| formula | case | method | remark | result |
|---|---|---|---|---|
| methylated amorphous SiO2 with 2.8 Si-CH3/nm² and 1.4 OH/nm² (model of SiOCH) | reaction [C2H3O2]* + Ru(dmpd)2 → dmpd* + [C2H3O2]Ru(dmpd) (Ru(dmpd)2 = bis(2,4-dimethylpentadienyl)ruthenium) at a full inhibitor layer of acetic acid (bound by AcOH + OH* → C2H3O2* + H2O; 0.7 per nm²), lateral cell area 1.45 nm², under 10 Pa of gas | transition-state theory on optB88-vdW//r2SCAN+rVV10 | not checked against measurements; a higher saddle may lie on the way; a spectator ligand has slipped on or left its metal; from a constrained structure, not a true saddle; one patch of a glass that a learned potential made; the by-product is still bonded; the slab may have a lower form; with estimated vibrations | log10 of the net rate per site in s⁻¹, ignoring competing reactions (150 °C) -33.7; log10 of the net rate per site in s⁻¹, ignoring competing reactions (250 °C) -27.4; log10 of the net rate per site in s⁻¹, ignoring competing reactions (350 °C) -23.1 |
| β-Si3N4(0001) surface terminated with 6.0 OH nm⁻² and 6.0 NH nm⁻² | reaction O-[C4H12NSi]* + MoO2Cl2 → O-MoOCl2(O[C4H12NSi])* at a full inhibitor layer of bis(dimethylamino)dimethylsilane (bound by SiMe2(NMe2)2 + H* → SiC4H12N* + C2H7N; 2.0 per nm²), less one molecule per cell,, lateral cell area 1.50 nm², under 10 Pa of gas | transition-state theory on r2SCAN+rVV10 | not checked against measurements; the product can fall back, so it assumes a further step that takes 1 s; the slab has a lower form; with estimated vibrations | log10 of the net rate per site in s⁻¹, ignoring competing reactions (250 °C) -13.5; log10 of the net rate per site in s⁻¹, ignoring competing reactions (400 °C) -10.5; log10 of the net rate per site in s⁻¹, ignoring competing reactions (550 °C) -10.0 |
| pristine Ru(0001) | reaction [C7H5O]* + Hf(NMe2)4 → NMe2* + [C7H5O]Hf(NMe2)3* (Hf(NMe2)4 = tetrakis(dimethylamido)hafnium) at a full inhibitor layer of benzaldehyde (bound by benzaldehyde → C7H5O* + ½ H2; 2.5 per nm²), lateral cell area 1.57 nm², under 10 Pa of gas | transition-state theory on optB88-vdW//r2SCAN+rVV10 | not checked against measurements; from a constrained structure, not a true saddle; the final products' energy is unknown; with estimated vibrations | log10 of the net rate per site in s⁻¹, ignoring competing reactions (150 °C) -21.3; log10 of the net rate per site in s⁻¹, ignoring competing reactions (250 °C) -18.5; log10 of the net rate per site in s⁻¹, ignoring competing reactions (350 °C) -16.6 |
| pristine Pt(111) | reaction Mo(PhEt)2 → Mo(PhEt)* + PhEt* (Mo(PhEt)2 = bis(ethylbenzene)molybdenum), lateral cell area 1.07 nm², under 10 Pa of gas | transition-state theory on r2SCAN+rVV10 | this method missed its lab check on sticking probabilities; a by-product's leaving isn't counted; a structure isn't fully relaxed; crowded by its periodic images; from a constrained structure, not a true saddle; its electronic state is in doubt; the adsorbed molecule has a nearly broken bond; with estimated vibrations | log10 of the net rate per site in s⁻¹, ignoring competing reactions (150 °C) 3.5; log10 of the net rate per site in s⁻¹, ignoring competing reactions (250 °C) 3.8; log10 of the net rate per site in s⁻¹, ignoring competing reactions (350 °C) 3.8; log10 of the net rate per site in s⁻¹, ignoring competing reactions (450 °C) 3.8 |
| pristine W(110) | reaction HfCp2Cl2 → Hf(C5H5)2Cl* + Cl* (HfCp2Cl2 = dichlorobis(cyclopentadienyl)hafnium), lateral cell area 1.13 nm², under 10 Pa of gas | transition-state theory on optB88-vdW//r2SCAN+rVV10 | r2SCAN+rVV10 missed its lab check on sticking probabilities; an upper limit; no saddle was found; the adsorbed molecule has a nearly broken bond | log10 of the net rate per site in s⁻¹, ignoring competing reactions (150 °C) 4.1; log10 of the net rate per site in s⁻¹, ignoring competing reactions (250 °C) 4.1; log10 of the net rate per site in s⁻¹, ignoring competing reactions (350 °C) 2.9; log10 of the net rate per site in s⁻¹, ignoring competing reactions (450 °C) 0.5 |
| amorphous Al2O3 with 7.2 OH/nm² | reaction O-H* + Ru(EtCp)(NC4H4) → O-Ru(EtCp)* + pyrrole (Ru(EtCp)(NC4H4) = (ethylcyclopentadienyl)(pyrrolyl)ruthenium), lateral cell area 1.11 nm², under 10 Pa of gas | transition-state theory on optB88-vdW//r2SCAN+rVV10 | r2SCAN+rVV10 missed its lab check on sticking probabilities; a lower path may exist; one patch of a glass that a learned potential made; the slab has a lower form | log10 of the net rate per site in s⁻¹, ignoring competing reactions (150 °C) -6.6; log10 of the net rate per site in s⁻¹, ignoring competing reactions (250 °C) -2.7; log10 of the net rate per site in s⁻¹, ignoring competing reactions (350 °C) 0.0; log10 of the net rate per site in s⁻¹, ignoring competing reactions (450 °C) 1.2 |
| clean TiN(100) surface | reaction thiophene → C4H3S* + H* (by C-H scission, on the surface's metal atoms), lateral cell area 1.16 nm², under 10 Pa of gas | transition-state theory on r2SCAN+rVV10 | this method missed its lab check on sticking probabilities; assumes that the H is carried off | log10 of the net rate per site in s⁻¹, ignoring competing reactions (150 °C) -5.7; log10 of the net rate per site in s⁻¹, ignoring competing reactions (250 °C) -3.6; log10 of the net rate per site in s⁻¹, ignoring competing reactions (350 °C) -2.9; log10 of the net rate per site in s⁻¹, ignoring competing reactions (450 °C) -2.3 |
| amorphous HfO2 with 6.7 OH per nm² | reaction O-[C5H13O2Si]* + Hf(OtBu)4 → O-Hf(OtBu)3* + [C5H13O2Si]OtBu* (Hf(OtBu)4 = tetrakis(tert-butoxo)hafnium) at a full inhibitor layer of trimethoxy(propyl)silane (bound by Si(nPr)(OMe)3 + H* → SiC5H13O2* + CH4O; 2.5 per nm²), less one molecule per cell,, 1.19 nm² cell, gas at 10 Pa | transition-state theory on optB88-vdW//r2SCAN+rVV10 | not checked against measurements; an unconfirmed saddle; crowded by its periodic images; one patch of a glass that a learned potential made; the product can fall back, so it assumes a further step that takes 1 s; with estimated vibrations | log10 of the net rate per site in s⁻¹, ignoring competing reactions (150 °C) -24.9; log10 of the net rate per site in s⁻¹, ignoring competing reactions (250 °C) -23.5; log10 of the net rate per site in s⁻¹, ignoring competing reactions (350 °C) -23.2 |
| pristine Cu(111) | reaction Hf(NMe2)4 → C8H23HfN4* + H* (by C-H scission; Hf(NMe2)4 = tetrakis(dimethylamido)hafnium) at a full inhibitor layer of ethanethiol (bound by EtSH → C2H5S* + ½ H2; 6.1 per nm²), less one molecule per cell,, lateral cell area 1.48 nm², under 10 Pa of gas | transition-state theory on r2SCAN+rVV10 | not checked against measurements; a product has no bond to the surface, and might desorb; an unconfirmed saddle; assumes that the H is carried off; with estimated vibrations | log10 of the net rate per site in s⁻¹, ignoring competing reactions (150 °C) -12.7; log10 of the net rate per site in s⁻¹, ignoring competing reactions (250 °C) -11.3; log10 of the net rate per site in s⁻¹, ignoring competing reactions (350 °C) -10.3 |